First-principles data

compound & case & theory & remark & force on the projectile [eV/Å] & distance from the projectile to the nearest F atom [Å] & depth of the projectile (below the host's highest atom, negative above it) [Å] \\
\hline
fluorinated monoclinic HfO2(-111), with 18.3 F per nm², after adding 3.1 HF per nm² & one impact of a neutral 25 eV Ar atom, normal incidence at 0 K, aimed 0.1 Å off the highest Hf, the path missing an F 1.7 Å above the top by 0.82 Å and a top-level Hf by 0.10 Å, when the force on the projectile is largest & r²SCAN molecular dynamics & one trajectory, not a mean & 23.0 & 1.64 & -2.85 \\